Relaxed structures from a DFT study of these cases:
- a 2-atom Co cluster on α-cristobalite SiO2(101) with 2.4 OSiMe3 and 2.4 OH per nm²
- a single Co adatom on α-cristobalite SiO2(101) with 2.4 OSiMe3 and 2.4 OH per nm²
- a 3-atom Co cluster on α-cristobalite SiO2(101) with 2.4 OSiMe3 and 2.4 OH per nm²
- a 4-atom Co cluster on α-cristobalite SiO2(101) with 2.4 OSiMe3 and 2.4 OH per nm²
- a 5-atom Co cluster on α-cristobalite SiO2(101) with 2.4 OSiMe3 and 2.4 OH per nm²
- a 6-atom Co cluster on α-cristobalite SiO2(101) with 2.4 OSiMe3 and 2.4 OH per nm²

They can include metastable forms and reference structures, such as a clean host or a free molecule. Learned potentials proposed many of the starting structures, and made any amorphous part.

A slab (C12CoH48O64Si36, net moment 3 μB), relaxed in r2SCAN+rVV10 with the first 40 atoms held:
161
Lattice="12.8567 0 0 -2.0524 12.6918 0 0 0 30.6" pbc="T T F"
H 7.08 2.814 2
H 3.353 5.987 2
H -0.375 9.16 2
H 8.755 12.333 2
H 1.73 0.184 2.474
H 10.859 3.357 2.474
H 7.132 6.53 2.474
H 3.405 9.703 2.474
O 5.86 1.102 3.332
O 2.133 4.275 3.332
O 11.262 7.448 3.332
O 7.535 10.621 3.332
Si 6.589 2.542 3.355
Si 2.862 5.715 3.355
Si -0.866 8.888 3.355
Si 8.264 12.061 3.355
Si 2.254 0.294 3.843
O 9.266 0.518 3.774
Si 11.383 3.467 3.843
O 5.539 3.691 3.774
Si 7.656 6.64 3.843
O 1.812 6.864 3.774
Si 3.929 9.813 3.843
O 10.942 10.037 3.774
O 0 2.816 3.898
O 9.129 5.989 3.898
O 5.402 9.162 3.898
O 1.675 12.335 3.898
Si 5.232 0.017 4.345
O 2.383 1.84 4.29
Si 1.505 3.19 4.345
O 11.512 5.013 4.29
Si 10.634 6.363 4.345
O 7.785 8.186 4.29
Si 6.907 9.536 4.345
O 4.058 11.358 4.29
O 7.806 2.577 4.414
O 4.078 5.75 4.414
O 0.351 8.923 4.414
O 9.48 12.096 4.414
Si 9.105 1.722 4.837
Si 5.377 4.892 4.848
Si 1.649 8.068 4.839
Si 10.778 11.232 4.849
O 10.412 2.672 4.868
O 6.681 5.846 4.867
O 2.956 9.017 4.866
O -0.779 12.197 4.87
O 5.261 0.632 5.839
O 1.509 3.809 5.848
O 10.675 7.008 5.826
O 6.947 10.167 5.838
O 8.905 1.122 6.318
O 5.184 4.297 6.335
O 1.435 7.47 6.317
O 10.595 10.605 6.327
Si 4.811 0.239 7.343
O 9.617 5.107 7.258
Si 10.245 6.596 7.326
O 5.847 8.275 7.251
Si 6.495 9.752 7.333
O 2.065 11.473 7.295
O 0.462 1.973 7.38
Si 1.125 3.452 7.377
O 11.095 0.593 7.724
O 7.387 3.779 7.724
O 3.641 6.913 7.663
Si 9.591 1.188 7.773
Si 5.881 4.356 7.794
Si 2.162 7.551 7.755
O -0.104 10.049 7.812
Si -1.604 10.638 7.804
O 3.735 1.315 7.88
O 9.127 7.619 7.881
O 5.391 10.788 7.897
O 0.033 4.472 7.992
O 6.096 0.285 8.318
Si 12.58 0.865 8.271
O 9.704 2.702 8.33
O 2.424 3.518 8.327
Si 8.875 4.09 8.276
O 5.961 5.878 8.349
O 11.527 6.676 8.299
Si 5.107 7.247 8.259
O 2.288 9.071 8.29
O 7.747 9.798 8.347
Si 1.391 10.422 8.331
O -1.499 12.183 8.304
O 8.707 0.288 8.762
O 5.012 3.457 8.806
O 1.28 6.685 8.781
O 10.324 9.792 8.81
Si 5.296 12.1 8.842
Si 3.645 2.594 8.864
Si -0.084 5.825 8.881
Si 8.978 8.892 8.877
O 8.89 4.664 9.79
O 5.041 7.835 9.77
O 1.431 10.979 9.845
O 12.581 1.292 9.875
H 4.647 8.701 9.912
H 8.412 5.475 9.988
H 12.267 2.156 10.165
H 0.686 11.482 10.219
O 3.378 2.122 10.371
O -0.302 5.505 10.442
O 8.71 8.369 10.362
H -0.032 8.608 10.394
O 5.118 11.68 10.381
H 7.623 2.114 10.689
H 5.921 1.717 10.946
H 11.155 8.274 10.851
H 3.985 5.07 11.189
C -0.672 8.246 11.204
Co -1.563 12.52 11.159
H 9.804 0.318 11.393
C 6.917 1.657 11.388
H 0.971 3.76 11.407
H 2.291 6.978 11.383
H 6.353 9.865 11.364
H 6.973 6.042 11.522
H 5.33 4.054 11.707
Si -0.118 6.556 11.739
Si 5.354 12.59 11.766
Si 3.227 2.796 11.886
C 4.295 4.325 11.926
Si 8.119 8.194 11.902
H -0.58 8.968 12.02
H 8.629 5.728 12.091
H 5.674 8.425 12.118
C 6.519 9.114 12.136
C 1.426 3.147 12.187
C 7.767 6.388 12.192
C 1.669 6.703 12.238
C 7.163 12.606 12.221
H 0.885 2.194 12.252
H 6.926 2.267 12.295
H 7.571 11.627 12.471
H 2.077 5.795 12.678
H 3.247 11.759 12.713
H 10.667 5.769 12.845
H 9.696 9.86 12.835
H 4.274 4.805 12.908
H 3.265 0.606 12.996
H 1.76 7.504 12.978
H 9.374 0.57 13.083
H 1.29 3.659 13.142
C 11.721 5.831 13.117
C 9.379 8.847 13.104
H 6.524 9.621 13.102
C 4.282 11.796 13.059
H 4.839 1.396 13.171
C 3.765 1.564 13.164
H 7.383 6.266 13.209
H 10.271 8.226 13.161
H 4.604 10.772 13.248
H 12.063 4.819 13.347
H 11.8 6.427 14.029
H 4.304 12.339 14.007
H 8.937 8.89 14.103
H 3.472 1.917 14.156

A slab (C12CoH48O64Si36, net moment 3 μB), relaxed in r2SCAN+rVV10 with the first 40 atoms held:
161
Lattice="12.8567 0 0 -2.0524 12.6918 0 0 0 30.6" pbc="T T F"
H 7.08 2.814 2
H 3.353 5.987 2
H -0.375 9.16 2
H 8.755 12.333 2
H 1.73 0.184 2.474
H 10.859 3.357 2.474
H 7.132 6.53 2.474
H 3.405 9.703 2.474
O 5.86 1.102 3.332
O 2.133 4.275 3.332
O 11.262 7.448 3.332
O 7.535 10.621 3.332
Si 6.589 2.542 3.355
Si 2.862 5.715 3.355
Si -0.866 8.888 3.355
Si 8.264 12.061 3.355
Si 2.254 0.294 3.843
O 9.266 0.518 3.774
Si 11.383 3.467 3.843
O 5.539 3.691 3.774
Si 7.656 6.64 3.843
O 1.812 6.864 3.774
Si 3.929 9.813 3.843
O 10.942 10.037 3.774
O 0 2.816 3.898
O 9.129 5.989 3.898
O 5.402 9.162 3.898
O 1.675 12.335 3.898
Si 5.232 0.017 4.345
O 2.383 1.84 4.29
Si 1.505 3.19 4.345
O 11.512 5.013 4.29
Si 10.634 6.363 4.345
O 7.785 8.186 4.29
Si 6.907 9.536 4.345
O 4.058 11.358 4.29
O 7.806 2.577 4.414
O 4.078 5.75 4.414
O 0.351 8.923 4.414
O 9.48 12.096 4.414
Si 9.104 1.718 4.837
Si 5.377 4.893 4.848
Si 1.648 8.071 4.835
O 10.404 2.677 4.869
O 6.683 5.844 4.867
O 2.958 9.015 4.865
Si 10.778 11.234 4.852
O -0.775 12.191 4.865
O 5.285 0.647 5.833
O 10.675 7.003 5.827
O 6.963 10.158 5.838
O 1.488 3.799 5.854
O 8.903 1.087 6.304
O 5.185 4.304 6.34
O 1.418 7.495 6.318
O 10.586 10.622 6.334
O 2.045 11.471 7.214
Si 4.796 0.234 7.315
O 9.537 5.169 7.284
Si 10.227 6.638 7.328
O 5.861 8.276 7.267
Si 6.496 9.761 7.33
O 0.375 1.972 7.358
Si 1.06 3.432 7.377
O 3.623 6.958 7.648
O 11.07 0.541 7.766
Si 9.583 1.152 7.764
O 3.708 1.299 7.843
O 7.337 3.795 7.806
Si 5.823 4.367 7.822
Si 2.136 7.573 7.757
O -0.123 10.07 7.8
Si -1.611 10.7 7.812
O 5.378 10.805 7.844
O 9.131 7.694 7.854
O 0.001 4.495 7.986
O 9.693 2.702 8.236
Si 8.857 4.071 8.236
O 6.042 0.254 8.341
O 2.361 3.482 8.334
O 11.493 6.682 8.317
Si 5.081 7.273 8.268
O 2.245 9.089 8.32
Si 1.374 10.454 8.285
O -1.475 12.232 8.303
Si 12.545 0.891 8.353
O 5.899 5.883 8.384
O 7.727 9.832 8.37
O 8.646 0.319 8.768
Si 3.587 2.562 8.846
O 4.942 3.452 8.808
O 1.262 6.691 8.77
O 10.313 9.861 8.83
Si 5.268 12.084 8.832
Si -0.104 5.836 8.887
Si 8.982 8.947 8.876
O 8.977 4.551 9.817
O 4.99 7.876 9.769
O 1.426 11.085 9.78
O 12.536 1.372 9.889
H 4.628 8.759 9.895
H 1.019 11.945 9.925
H 8.547 5.356 10.131
H 11.865 2.001 10.236
O 3.341 2.019 10.336
O 5.104 11.582 10.348
O 8.732 8.383 10.352
H 0.114 8.681 10.358
O -0.314 5.578 10.462
H 7.512 1.964 10.791
H 11.306 8.399 10.859
H 5.801 1.555 10.991
Co 10.158 3.438 11.111
H 2.423 6.864 11.238
C -0.512 8.344 11.187
H 4.028 4.904 11.304
H 0.954 3.75 11.356
C 6.785 1.488 11.458
H 6.325 9.764 11.469
H 9.72 0.066 11.557
H 7.261 5.948 11.64
Si -0.001 6.639 11.724
H 5.306 3.818 11.847
Si 5.237 12.42 11.791
Si 3.134 2.649 11.869
Si 8.211 8.211 11.914
C 4.272 4.12 12.025
H 5.749 8.2 12.036
H -0.376 9.067 11.996
H 0.743 2.168 12.091
C 1.348 3.076 12.117
H 8.976 5.808 12.122
C 1.815 6.681 12.127
C 6.526 8.953 12.169
C 8.056 6.384 12.257
H 6.774 2.072 12.381
C 7.007 12.438 12.369
H 2.159 5.76 12.593
H 3.087 11.501 12.552
H 9.618 10.065 12.738
H 7.361 11.477 12.743
H 2.004 7.5 12.828
H 3.053 0.389 12.853
H 4.216 4.561 13.023
C 9.435 9.032 13.049
C 4.098 11.535 12.963
H 4.637 1.113 13.142
C 3.571 1.321 13.095
H 1.206 3.545 13.094
H 10.832 6.099 13.08
H 10.395 8.52 13.08
H 4.43 10.506 13.109
H 9.172 0.481 13.171
C -0.944 6.036 13.209
H 6.45 9.352 13.182
H 7.743 6.231 13.294
H -0.701 4.993 13.422
H 4.051 12.016 13.943
H 3.242 1.623 14.093
H -0.678 6.633 14.086
H 9.035 9.058 14.066

A slab (C12CoH48O64Si36, net moment 3 μB), relaxed in r2SCAN+rVV10 with the first 40 atoms held:
161
Lattice="12.8567 0 0 -2.0524 12.6918 0 0 0 30.6" pbc="T T F"
H 7.08 2.814 2
H 3.353 5.987 2
H -0.375 9.16 2
H 8.755 12.333 2
H 1.73 0.184 2.474
H 10.859 3.357 2.474
H 7.132 6.53 2.474
H 3.405 9.703 2.474
O 5.86 1.102 3.332
O 2.133 4.275 3.332
O 11.262 7.448 3.332
O 7.535 10.621 3.332
Si 6.589 2.542 3.355
Si 2.862 5.715 3.355
Si -0.866 8.888 3.355
Si 8.264 12.061 3.355
Si 2.254 0.294 3.843
O 9.266 0.518 3.774
Si 11.383 3.467 3.843
O 5.539 3.691 3.774
Si 7.656 6.64 3.843
O 1.812 6.864 3.774
Si 3.929 9.813 3.843
O 10.942 10.037 3.774
O 0 2.816 3.898
O 9.129 5.989 3.898
O 5.402 9.162 3.898
O 1.675 12.335 3.898
Si 5.232 0.017 4.345
O 2.383 1.84 4.29
Si 1.505 3.19 4.345
O 11.512 5.013 4.29
Si 10.634 6.363 4.345
O 7.785 8.186 4.29
Si 6.907 9.536 4.345
O 4.058 11.358 4.29
O 7.806 2.577 4.414
O 4.078 5.75 4.414
O 0.351 8.923 4.414
O 9.48 12.096 4.414
Si 9.105 1.723 4.836
Si 5.377 4.892 4.847
Si 1.649 8.069 4.837
Si 10.779 11.233 4.848
O 10.412 2.671 4.866
O 6.681 5.845 4.864
O 2.956 9.017 4.864
O -0.779 12.196 4.867
O 5.259 0.626 5.841
O 1.511 3.808 5.849
O 10.675 7.004 5.826
O 6.945 10.161 5.84
O 8.904 1.127 6.317
O 5.183 4.3 6.333
O 1.431 7.472 6.314
O 10.595 10.611 6.328
O 9.602 5.096 7.239
O 5.836 8.266 7.244
Si 4.804 0.224 7.341
O 0.453 1.954 7.348
Si 10.237 6.582 7.32
Si 6.488 9.741 7.332
O 2.062 11.456 7.285
Si 1.117 3.434 7.37
O 11.083 0.599 7.734
O 7.373 3.778 7.732
O 3.63 6.911 7.666
Si 9.578 1.19 7.776
Si 5.868 4.354 7.796
Si 2.149 7.542 7.756
O -0.113 10.054 7.821
Si -1.614 10.634 7.809
O 3.729 1.298 7.878
O 9.119 7.605 7.874
O 5.386 10.777 7.897
O 0.02 4.448 7.988
O 6.086 0.268 8.32
Si 12.571 0.869 8.266
O 9.684 2.701 8.338
O 2.405 3.489 8.332
Si 8.864 4.093 8.274
O 11.514 6.649 8.299
Si 5.096 7.245 8.26
O 2.268 9.059 8.3
O 7.738 9.778 8.348
Si 1.385 10.419 8.335
O -1.523 12.177 8.322
O 5.945 5.874 8.354
O 8.694 0.283 8.755
O 4.994 3.45 8.797
O 1.266 6.663 8.767
O 10.313 9.776 8.803
Si 5.289 12.088 8.842
Si 3.635 2.575 8.863
Si -0.095 5.801 8.876
Si 8.971 8.874 8.872
O 8.89 4.688 9.779
O 5.034 7.842 9.765
O 1.438 10.993 9.84
O 12.603 1.311 9.86
H 4.639 8.708 9.903
H 8.428 5.511 9.961
H 12.292 2.172 10.165
H 0.685 11.483 10.223
O 3.381 2.104 10.373
O -0.304 5.481 10.438
O 8.708 8.343 10.356
H -0.024 8.574 10.373
O 5.118 11.67 10.382
H 7.62 2.101 10.67
H 11.164 8.261 10.844
H 5.923 1.706 10.952
Co -1.494 12.486 11.061
H 3.96 5.053 11.188
C -0.661 8.226 11.19
H 9.814 0.296 11.366
C 6.924 1.649 11.382
H 0.958 3.724 11.403
H 2.292 6.94 11.391
H 6.359 9.856 11.363
H 6.967 6.033 11.528
H 5.313 4.044 11.698
Si -0.122 6.533 11.733
Si 5.365 12.583 11.762
Si 3.221 2.775 11.886
C 4.278 4.311 11.925
Si 8.121 8.18 11.9
H -0.555 8.954 11.999
H 8.618 5.709 12.098
H 5.676 8.418 12.114
C 6.524 9.104 12.133
H 0.886 2.143 12.221
C 1.413 3.105 12.178
C 7.762 6.376 12.199
C 1.663 6.665 12.241
C 7.177 12.597 12.204
H 6.945 2.266 12.284
H 7.58 11.618 12.461
H 2.06 5.751 12.677
H 3.264 11.757 12.727
H 10.652 5.772 12.838
H 9.698 9.854 12.805
H 4.262 4.793 12.906
H 3.269 0.588 13.002
H 1.758 7.46 12.987
H 9.398 0.569 13.057
H 1.257 3.599 13.141
C 11.707 5.819 13.109
H 10.283 8.227 13.143
C 9.387 8.844 13.089
H 6.531 9.61 13.101
C 4.301 11.796 13.066
H 4.842 1.383 13.168
C 3.767 1.548 13.165
H 7.376 6.26 13.216
H 12.035 4.803 13.34
H 4.625 10.773 13.259
H 11.795 6.415 14.021
H 4.33 12.344 14.01
H 8.954 8.895 14.091
H 3.478 1.904 14.158

A slab (C12CoH48O64Si36, net moment 3 μB), relaxed in PBEsol with the first 40 atoms held:
161
Lattice="12.8567 0 0 -2.0524 12.6918 0 0 0 30.6" pbc="T T F"
H 7.08 2.814 2
H 3.353 5.987 2
H -0.375 9.16 2
H 8.755 12.333 2
H 1.73 0.184 2.474
H 10.859 3.357 2.474
H 7.132 6.53 2.474
H 3.405 9.703 2.474
O 5.86 1.102 3.332
O 2.133 4.275 3.332
O 11.262 7.448 3.332
O 7.535 10.621 3.332
Si 6.589 2.542 3.355
Si 2.862 5.715 3.355
Si -0.866 8.888 3.355
Si 8.264 12.061 3.355
Si 2.254 0.294 3.843
O 9.266 0.518 3.774
Si 11.383 3.467 3.843
O 5.539 3.691 3.774
Si 7.656 6.64 3.843
O 1.812 6.864 3.774
Si 3.929 9.813 3.843
O 10.942 10.037 3.774
O 0 2.816 3.898
O 9.129 5.989 3.898
O 5.402 9.162 3.898
O 1.675 12.335 3.898
Si 5.232 0.017 4.345
O 2.383 1.84 4.29
Si 1.505 3.19 4.345
O 11.512 5.013 4.29
Si 10.634 6.363 4.345
O 7.785 8.186 4.29
Si 6.907 9.536 4.345
O 4.058 11.358 4.29
O 7.806 2.577 4.414
O 4.078 5.75 4.414
O 0.351 8.923 4.414
O 9.48 12.096 4.414
Si 9.106 1.718 4.849
Si 1.65 8.07 4.847
O 10.412 2.676 4.886
Si 5.379 4.891 4.862
O 6.69 5.843 4.883
O 2.965 9.015 4.882
Si 10.78 11.234 4.865
O -0.768 12.191 4.881
O 5.296 0.635 5.848
O 10.691 6.994 5.841
O 1.495 3.784 5.869
O 6.966 10.152 5.852
O 8.882 1.107 6.331
O 1.396 7.501 6.337
O 5.184 4.313 6.368
O 10.575 10.633 6.357
O 2.04 11.458 7.232
Si 4.806 0.22 7.338
O 9.547 5.129 7.271
Si 10.232 6.606 7.341
O 5.852 8.25 7.261
Si 6.498 9.735 7.347
O 0.385 1.943 7.382
Si 1.065 3.41 7.398
O 3.6 6.947 7.663
O 11.057 0.538 7.77
Si 9.566 1.146 7.798
Si 2.114 7.575 7.785
O -0.134 10.066 7.825
Si -1.628 10.696 7.847
O 3.716 1.294 7.866
O 7.326 3.809 7.862
Si 5.806 4.38 7.866
O 9.114 7.65 7.867
O 5.371 10.772 7.882
O -0.004 4.479 7.999
O 9.669 2.687 8.331
Si 8.854 4.081 8.28
Si 5.053 7.285 8.296
Si 1.361 10.459 8.324
O 6.041 0.23 8.388
Si 12.521 0.893 8.4
O 2.359 3.472 8.375
O 11.474 6.651 8.371
O 2.236 9.088 8.371
O 7.723 9.795 8.406
O -1.504 12.219 8.385
O 5.871 5.892 8.454
O 8.649 0.29 8.812
O 1.246 6.691 8.812
Si 3.586 2.546 8.892
O 4.938 3.452 8.862
Si -0.108 5.806 8.93
Si 8.982 8.898 8.905
O 10.315 9.821 8.862
Si 5.268 12.051 8.882
O 4.945 7.93 9.785
O 1.411 11.093 9.823
O 12.473 1.403 9.93
O 9.028 4.587 9.853
H 4.604 8.838 9.863
H 1.055 11.991 9.944
H 11.761 2.041 10.246
H 8.708 5.451 10.175
O 3.343 1.971 10.377
O 8.751 8.312 10.385
O 5.112 11.534 10.403
O -0.299 5.51 10.508
H 0.277 8.654 10.571
Co 10.012 3.231 11.033
H 11.432 8.363 10.997
H 5.923 1.529 11.124
H 7.668 1.947 11.169
H 2.51 6.678 11.246
C -0.39 8.268 11.358
H 0.959 3.677 11.508
H 9.777 -0.001 11.631
C 6.858 1.396 11.691
H 4.115 4.7 11.665
H 6.34 9.65 11.711
Si 0.086 6.523 11.804
H 5.847 7.961 11.923
Si 5.295 12.302 11.891
Si 3.092 2.444 11.969
H 7.531 5.798 11.952
Si 8.312 8.163 11.985
H 0.671 2.025 12.072
H 9.319 5.838 12.124
C 1.312 2.908 12.212
H 5.311 3.517 12.247
C 1.915 6.498 12.155
H -0.267 8.934 12.228
C 4.265 3.847 12.345
C 6.564 8.723 12.26
C 8.378 6.342 12.405
C 7.08 12.283 12.429
H 2.237 5.547 12.603
H 2.86 0.092 12.723
H 6.741 1.87 12.68
H 9.578 10.185 12.674
H 3.174 11.275 12.668
H 7.453 11.29 12.714
H 2.15 7.304 12.87
H 4.516 0.681 13.023
C 3.455 0.964 13.039
C 9.482 9.153 13.046
H 10.489 8.714 13.084
C 4.198 11.358 13.064
H 1.163 3.283 13.239
H 4.585 10.338 13.213
H 9.247 0.26 13.3
C -0.824 5.872 13.295
H 10.955 6.085 13.276
H 6.407 8.909 13.335
H 4.117 4.213 13.375
H -0.698 4.778 13.364
H 8.273 6.213 13.496
H 4.148 11.849 14.049
H 3.18 1.189 14.083
H 9.092 9.202 14.076
H -0.408 6.324 14.211

A slab (C12CoH48O64Si36, net moment 3 μB), relaxed in rev-vdW-DF2 with the first 40 atoms held:
161
Lattice="12.8567 0 0 -2.0524 12.6918 0 0 0 30.6" pbc="T T F"
H 7.08 2.814 2
H 3.353 5.987 2
H -0.375 9.16 2
H 8.755 12.333 2
H 1.73 0.184 2.474
H 10.859 3.357 2.474
H 7.132 6.53 2.474
H 3.405 9.703 2.474
O 5.86 1.102 3.332
O 2.133 4.275 3.332
O 11.262 7.448 3.332
O 7.535 10.621 3.332
Si 6.589 2.542 3.355
Si 2.862 5.715 3.355
Si -0.866 8.888 3.355
Si 8.264 12.061 3.355
Si 2.254 0.294 3.843
O 9.266 0.518 3.774
Si 11.383 3.467 3.843
O 5.539 3.691 3.774
Si 7.656 6.64 3.843
O 1.812 6.864 3.774
Si 3.929 9.813 3.843
O 10.942 10.037 3.774
O 0 2.816 3.898
O 9.129 5.989 3.898
O 5.402 9.162 3.898
O 1.675 12.335 3.898
Si 5.232 0.017 4.345
O 2.383 1.84 4.29
Si 1.505 3.19 4.345
O 11.512 5.013 4.29
Si 10.634 6.363 4.345
O 7.785 8.186 4.29
Si 6.907 9.536 4.345
O 4.058 11.358 4.29
O 7.806 2.577 4.414
O 4.078 5.75 4.414
O 0.351 8.923 4.414
O 9.48 12.096 4.414
Si 9.105 1.713 4.855
O 10.413 2.677 4.895
Si 5.378 4.888 4.867
O 6.691 5.844 4.893
Si 1.648 8.068 4.852
O 2.966 9.015 4.892
Si 10.779 11.23 4.872
O -0.768 12.192 4.891
O 5.29 0.652 5.844
O 10.685 7.008 5.839
O 6.969 10.164 5.85
O 1.483 3.804 5.869
O 8.885 1.073 6.328
O 1.395 7.481 6.338
O 5.178 4.291 6.367
O 10.578 10.608 6.361
O 2.022 11.472 7.227
Si 4.78 0.243 7.331
O 9.524 5.162 7.292
Si 10.212 6.643 7.344
O 5.843 8.271 7.273
Si 6.479 9.765 7.346
O 0.356 1.968 7.381
Si 1.041 3.439 7.4
O 3.614 6.911 7.656
O 11.063 0.497 7.79
Si 9.577 1.135 7.795
O 3.677 1.317 7.844
O 7.337 3.757 7.849
Si 2.131 7.559 7.78
O -0.127 10.03 7.846
O 5.343 10.815 7.846
Si 5.822 4.356 7.86
O 9.095 7.703 7.851
Si -1.617 10.685 7.851
O -0.037 4.502 8.011
O 9.72 2.692 8.274
Si 8.865 4.063 8.274
Si 5.07 7.263 8.291
O 2.276 9.085 8.344
Si 1.378 10.446 8.319
O -1.454 12.224 8.347
O 6.012 0.271 8.39
Si 12.538 0.878 8.393
O 2.335 3.505 8.385
O 5.922 5.883 8.423
O 11.461 6.701 8.373
O 7.694 9.844 8.421
O 8.631 0.32 8.822
O 1.25 6.698 8.818
Si 3.564 2.564 8.885
O 4.93 3.457 8.865
Si -0.128 5.842 8.936
Si 8.955 8.936 8.912
O 10.296 9.857 8.883
Si 5.242 12.079 8.869
O 4.948 7.878 9.796
O 1.445 11.075 9.826
O 12.514 1.36 9.939
O 9.008 4.552 9.863
H 4.545 8.757 9.903
H 1.043 11.95 9.974
H 8.593 5.379 10.173
H 11.84 2.015 10.268
O 3.322 1.984 10.375
O 8.708 8.331 10.385
H 0.164 8.726 10.442
O 5.078 11.546 10.386
O -0.326 5.583 10.526
H 11.338 8.43 10.915
H 5.842 1.547 11.049
H 7.577 1.953 10.956
Co 10.142 3.365 11.194
H 2.472 6.81 11.236
C -0.478 8.375 11.261
H 0.944 3.746 11.417
H 4.055 4.857 11.419
C 6.806 1.452 11.567
H 6.259 9.677 11.573
H 7.69 12.622 11.584
H 7.362 5.867 11.837
Si 0.037 6.658 11.786
Si 3.113 2.596 11.932
Si 5.238 12.362 11.857
H 5.321 3.74 11.97
H 5.753 8.048 12.045
Si 8.222 8.193 11.977
C 4.279 4.051 12.133
C 1.871 6.693 12.149
H -0.352 9.09 12.09
H 0.701 2.152 12.15
C 1.327 3.055 12.18
H 9.118 5.827 12.205
C 6.492 8.834 12.235
C 8.177 6.367 12.388
C 7.025 12.343 12.417
H 6.752 2 12.52
H 3.08 11.413 12.617
H 2.212 5.793 12.674
H 9.581 10.147 12.687
H 2.992 0.296 12.849
H 2.085 7.559 12.797
H 7.352 11.374 12.813
C 4.097 11.464 13.034
C 3.511 1.224 13.134
H 4.205 4.475 13.147
H 10.401 8.637 13.135
C 9.421 9.126 13.064
H 9.223 0.405 13.208
H 4.583 1.009 13.206
H 1.197 3.525 13.168
H 10.897 6.138 13.217
H 4.443 10.434 13.199
C -0.869 6.067 13.31
H 6.381 9.169 13.277
H -0.62 5.019 13.535
H 7.942 6.236 13.458
H 4.044 11.965 14.012
H 3.154 1.502 14.138
H 9.01 9.207 14.083
H -0.568 6.682 14.173

A slab (C12Co2H48O64Si36, net moment 4 μB), relaxed in r2SCAN+rVV10 with the first 40 atoms held:
162
Lattice="12.8567 0 0 -2.0524 12.6918 0 0 0 30.6" pbc="T T F"
H 7.08 2.814 2
H 3.353 5.987 2
H -0.375 9.16 2
H 8.755 12.333 2
H 1.73 0.184 2.474
H 10.859 3.357 2.474
H 7.132 6.53 2.474
H 3.405 9.703 2.474
O 5.86 1.102 3.332
O 2.133 4.275 3.332
O 11.262 7.448 3.332
O 7.535 10.621 3.332
Si 6.589 2.542 3.355
Si 2.862 5.715 3.355
Si -0.866 8.888 3.355
Si 8.264 12.061 3.355
Si 2.254 0.294 3.843
O 9.266 0.518 3.774
Si 11.383 3.467 3.843
O 5.539 3.691 3.774
Si 7.656 6.64 3.843
O 1.812 6.864 3.774
Si 3.929 9.813 3.843
O 10.942 10.037 3.774
O 0 2.816 3.898
O 9.129 5.989 3.898
O 5.402 9.162 3.898
O 1.675 12.335 3.898
Si 5.232 0.017 4.345
O 2.383 1.84 4.29
Si 1.505 3.19 4.345
O 11.512 5.013 4.29
Si 10.634 6.363 4.345
O 7.785 8.186 4.29
Si 6.907 9.536 4.345
O 4.058 11.358 4.29
O 7.806 2.577 4.414
O 4.078 5.75 4.414
O 0.351 8.923 4.414
O 9.48 12.096 4.414
Si 9.102 1.724 4.834
Si 5.375 4.891 4.846
Si 1.65 8.064 4.843
O 10.412 2.669 4.869
O 6.682 5.843 4.867
O 2.953 9.019 4.866
Si 10.781 11.237 4.858
O -0.774 12.193 4.865
O 5.279 0.671 5.818
O 1.54 3.803 5.845
O 10.68 6.989 5.833
O 6.908 10.142 5.857
O 8.857 1.137 6.312
O 5.165 4.282 6.325
O 1.446 7.446 6.315
O 10.609 10.664 6.362
O 9.444 5.158 7.229
O 1.946 11.525 7.163
Si 4.717 0.279 7.272
O 0.322 1.985 7.274
Si 1.028 3.441 7.333
Si 10.151 6.614 7.311
O 5.712 8.31 7.285
Si 6.409 9.761 7.353
O 10.989 0.581 7.755
Si 9.517 1.228 7.777
O 3.641 1.372 7.764
O 7.288 3.738 7.822
Si 5.799 4.368 7.808
O -0.049 4.533 7.837
O 3.556 6.92 7.845
Si 2.084 7.569 7.795
O 9.072 7.714 7.784
Si -1.681 10.752 7.88
O 5.331 10.849 7.899
O -0.178 10.17 7.977
O 2.197 9.123 8.223
O 5.934 0.29 8.331
Si 12.461 0.967 8.311
O 9.652 2.751 8.31
Si 8.79 4.121 8.288
O 5.926 5.896 8.308
Si 1.371 10.498 8.279
O 2.25 3.477 8.391
O 11.374 6.639 8.362
Si 5.056 7.268 8.351
O 7.639 9.8 8.402
O -1.61 12.284 8.404
O 8.556 0.388 8.761
Si 3.531 2.588 8.826
O 4.857 3.512 8.801
Si -0.182 5.802 8.835
O 1.122 6.752 8.793
O 10.222 9.873 8.837
Si 5.179 12.163 8.818
Si 8.917 8.916 8.86
O 12.404 1.606 9.799
O 8.864 4.716 9.795
O 1.647 11.148 9.761
H 12.091 2.51 9.902
O 5.158 7.812 9.856
H 8.357 5.509 9.999
H 1.272 12.013 9.97
O 3.335 1.958 10.295
O 8.727 8.288 10.322
H 4.494 8.444 10.277
H 7.505 2.325 10.415
O -0.35 5.287 10.352
O 4.973 11.839 10.416
H -0.053 8.331 10.734
H 11.054 8.063 10.859
H 5.914 1.847 11
H 6.336 9.808 10.994
Co 3.526 10.39 11.007
H 7.871 12.098 11.009
H 6.57 6.219 11.088
H 9.873 1.151 11.205
C 6.974 1.876 11.256
H 3.605 4.888 11.262
C -0.851 7.927 11.37
H 0.813 3.388 11.533
Si 7.639 0.182 11.645
C 9.507 0.209 11.619
H 5.061 4.038 11.762
Si -0.455 6.158 11.773
Si 7.972 8.149 11.797
Si 3.114 2.524 11.851
H 1.984 6.491 11.911
C 7.209 6.455 11.942
Co 2.769 8.507 11.86
H 0.806 1.694 12.018
C 3.998 4.16 11.977
C 6.721 9.502 11.966
H 7.103 2.545 12.111
H 7.945 5.66 12.088
C 1.293 2.657 12.185
H 10.182 5.22 12.278
H -0.86 8.534 12.278
H 7.178 10.366 12.45
H 9.913 0.105 12.628
C 1.203 6.191 12.634
H 5.859 9.183 12.558
H 3.598 0.243 12.693
C 11.149 5.23 12.786
H 6.555 6.45 12.819
H 11.475 4.191 12.888
C 3.837 1.262 13.011
H 3.905 4.596 12.974
H 4.92 1.345 13.085
H 1.522 5.24 13.058
H 9.731 9.338 13.071
H 1.117 2.952 13.223
H 9.953 7.591 13.229
C 9.209 8.383 13.169
H 3.879 11.993 13.239
C 4.943 12.237 13.268
H 1.176 6.93 13.441
H 5.472 11.34 13.589
H 11.016 5.638 13.789
H 7.146 0.316 14.031
H 3.426 1.393 14.016
H 8.663 8.401 14.117
